Task: estimate the ωB97X-D3(BJ) result for the gas-phase oxidative addition Ru(CH3)Cp(CO) + GeH4 → RuH(GeH3)(CH3)Cp(CO).
Answer: germanium–hydrogen distance across the broken bond in the product 2.08 Å, Ge-H Mayer BO (cleaved bond, product) 0.18, length of the newly formed Ru–Ge bond in the product 2.44 Å, Mayer bond order of the new Ru-Ge bond in the product 0.79, length of the newly formed Ru–H bond in the product 1.59 Å and Mayer bond order of the new Ru-H bond in the product 0.71

Task: estimate the B3LYP-D4/C-PCM result for the first transition state in the aqueous cleavage of the Ge-H bond of GeH2(SiH3)-H (a cluster model of SiGe) by NH2O⁻ (3 further explicit waters, etchant at 1 mol/L, associative path; at this point: Ge-O forms).
Answer: Ge-H bond distance (bond to the leaving group) 1.596 Å, magnitude of the imaginary frequency ν‡ 48 cm⁻¹, length of the partially formed Ge-O bond 2.536 Å and entering group–reaction centre–leaving group angle 178 °